First-principles data

Task: estimate the HISS result for Fe2PtPd (P4/mmm) (+0.8% biaxial strain in the (001) plane) (remark: doubtful: it relaxed to a cell whose proportions differ from the given one's by over 8%; without LO-TO splitting).
Answer: ω_max(Γ) 221 cm-1

Task: estimate the GAM result for HgZn4SSe4 (R3m, rhombohedral).
Answer: computed direct band gap 0.264 eV

Task: estimate the WC result for GaAl2P3 (P3m1, trigonal).
Answer: computed direct band gap 2.060 eV

Q: What does PBEsol+DMFT give for Fe4GaZn (P-1, triclinic)?
A: The largest paramagnetic-state d-shell local moment at long times is 1.907 μB and the largest instantaneous d-shell moment m_inst is 2.376 μB.

Task: estimate the HSE06 result for InGeSbTe3 (P3m1, trigonal) (at the lattice parameters of InGeGaTe3).
Answer: computed E_g 0.00 eV

Q: What does HSE06 give for MnAu5 (P-62m, hexagonal) (under 3 GPa pressure)?
A: The computed E_g is 0.00 eV.

Q: What does SevenNet-l3i5+D3(BJ) (machine-learned potential) give for TlCl2Br (Cm) (at 4.5 GPa)?
A: The lowest zone-center optical phonon frequency (negative if imaginary) is 31.98 cm-1.

Q: What does LDA give for Co2Sn3Pb (Fmm2) (at 8 GPa)?
A: The atomic volume is 16.8 Å³ per atom.

Q: What does HSE06 give for Y2AlAg (Fm-3m, cubic)?
A: The formation enthalpy is -0.44 eV/atom.

Q: What does HSE06 give for CdCoNiPb (F-43m, cubic) (at the lattice parameters of CdRhNiPb)?
A: The computed E_g is 0.00 eV.

Task: estimate the PET-OMat-S (machine-learned potential) result for Sc3TiRh2 (P4mm, tetragonal) (remark: without LO-TO splitting).
Answer: ω_max(Γ) 273 cm-1

Task: estimate the r2SCAN+rVV10 result for Cd2Si2BiAs3 (C2, monoclinic).
Answer: reciprocal of the direction-averaged inverse hole effective mass 0.078 m_0

Experiment gives unstrained NiB (Cmcm) a band gap of 0 eV (metallic, no gap).
Task: estimate the PBEsol result for nickel monoboride (Cmcm, orthorhombic) (uniaxially strained by -1.5% along [010]).
Answer: computed E_g 0.00 eV

Task: estimate the r2SCAN result for Gd3AlC (Pm-3m, cubic) (under biaxial strain of -1.2% in the (001) plane).
Answer: net magnetic moment μ 4.25 Bohr magnetons per atom

Task: estimate the HISS result for Ag2Zn2In2Te3Se3 (P1, triclinic) (remark: doubtful).
Answer: reciprocal of the direction-averaged inverse hole effective mass 0.286 m_0

Q: What does PBEsol give for Mo2BP (P63/mmc, hexagonal)?
A: The C33 is 358.7 GPa, the C44 is 210.8 GPa, the Poisson's ratio (Voigt–Reuss–Hill average) is 0.294, the speed of sound (longitudinal, polycrystalline) is 7.332 km/s, the transverse elastic wave velocity in the polycrystal is 3.963 km/s and the Debye temperature from elastic wave velocities is 566.0 K.

Task: estimate the r2SCAN result for MgAgZn2 (P4/mmm, tetragonal).
Answer: density of states N(E) averaged over approximately E_F ± 0.2 eV 0.287 states/eV per atom, avg. Fermi velocity v_F 12.02 10⁵ m/s, isotropically averaged Drude plasma energy 8.937 eV, in-plane Drude plasma frequency 9.169 eV, Drude plasma energy ħω_p along the c axis 8.455 eV and (ρλ)_avg over directions 8.327 10⁻¹⁶ Ω m²

Q: What does LDA give for MgHgZn2Te4 (Cm, monoclinic)?
A: The atomic volume is 29.5 Å³ per atom.

When unstrained BaMoO4 (scheelite, I41/a) is measured, the optical gap is 4.47 eV (powder, ball-milled 30 min at 850 rpm, crystallite size 27 nm, UV-Vis absorption).
Task: estimate the TPSSh result for tetragonal barium molybdate (under biaxial strain of -1.5% in the (001) plane).
Answer: computed E_g 5.15 eV

Task: estimate the r2SCAN+SOC result for HgZnSe2 (Cm) (at 1 GPa).
Answer: atomic volume 25.3 Å³ per atom

Q: What does PET-OMAD-S (machine-learned potential) give for ZrTiAg2Si4 (P4mm)?
A: The bulk modulus K is 127 GPa.

Q: What does r2SCAN+D3(BJ) give for HfTiSe2Te2 (Pm) (+0.5% biaxial strain in the (100) plane) (remark: without LO-TO splitting)?
A: The ω_max(Γ) is 268 cm-1.

Task: estimate the MEAM (force field) result for L12 Pt3Al (uniaxially strained by -2.25% along [111]).
Answer: elastic strain energy 5.917 meV per atom and stress along the uniaxial loading direction (positive for tension) -5.869 GPa

Q: What does HSE06 give for LiRuBi2O6 (R3) (remark: not the ground state)?
A: The atomic volume is 12.7 Å³ per atom.

Task: estimate the AM05 result for Ag3As11 (Cm, monoclinic) (under biaxial strain of +1% in the (001) plane).
Answer: computed direct band gap 0.686 eV

Task: estimate the SevenNet-l3i5 (machine-learned potential) result for LaAgSeTe (R-3m).
Answer: C44 4.34 GPa, Poisson's ratio (Voigt–Reuss–Hill average) 0.424, speed of sound (longitudinal, polycrystalline) 2.943 km/s, transverse elastic wave velocity in the polycrystal 1.071 km/s and Debye temperature from elastic wave velocities 116.7 K

Q: What does HSE06 give for Mg2Zn3CdSe2Te4 (C2) (remark: doubtful: it includes the strain energy of another functional's geometry)?
A: The mixing energy relative to MgZn2SeTe2 and MgCd2SeTe2 in the Imm2 structure is 4.818 meV per atom.

Task: estimate the PBEsol+DMFT result for ZrRhBi (F-43m, cubic) (under biaxial strain of +1% in the (001) plane).
Answer: largest paramagnetic-state d-shell local moment at long times 0.000 μB and largest instantaneous d-shell moment m_inst 1.163 μB

Q: What does r2SCAN+D3(BJ)-ATM give for Hg4CdSeTe4 (R3m, rhombohedral) (at the lattice parameters of Hg4ZnSeTe4)?
A: The computed E_g is 0.00 eV.

Q: What does r2SCAN give for BeCu2Br2Cl2 (Fmm2, orthorhombic)?
A: The average high-frequency dielectric constant is 3.733 and the static refractive index n(0) averaged over directions is 1.932.

Q: What does PBEsol give for ScHfIr2 (I4/mmm, tetragonal)?
A: The C13 is 170.3 GPa, the C33 is 292.7 GPa, the C44 is 84.95 GPa, the isotropically averaged Drude plasma energy is 5.308 eV, the in-plane Drude plasma frequency is 3.610 eV and the Drude plasma energy ħω_p along the c axis is 7.647 eV.

Q: What does OFR2 give for B3 beryllium telluride?
A: The atomic volume is 22.4 Å³ per atom.